Computed values

With PBEsol ΔSCF on r2SCAN+rVV10 geometries, we obtain for a surface Ru atom (bonded to 6 Al and 4 Ru, and to O of the adsorbate; 0.1 Å above the adsorbate-free surface's top heavy atom) beside intact adsorbed MeOH on clean RuAl(110) (coverage 1.00 per nm²) (remark: its lab check passed, but had no case like this) a Ru 3d5/2 binding energy shift relative to the substrate peak of 0.15 eV.